Simulation summary

rhombohedral ordered In0.4Al0.6P0.8Sb0.2 (R3m) by DFT-r2SCAN → harmonic average of the effective mass of holes over crystal directions 0.286 m_e
tetragonal Sc2Rh4TlAl (P4/mmm) by PET-OMAD-S (machine-learned potential) → volume per atom 16 Å3/atom